HISS run on N substituting for O, with H added, near the a-Al2O3/a-InGaZn4O7 interface, 6.4 Å into the amorphous InGaZn4O7 from interface 1 (remark: one site in one model; includes a wider rearrangement of the stack; an unsure charge correction; the same calculation in HSE06 missed its lab check) finished: transition level above valence band of amorphous InGaZn4O7 (+6/+5) = 1.53 eV, transition level above valence band of amorphous InGaZn4O7 (+6/+3) = 1.70 eV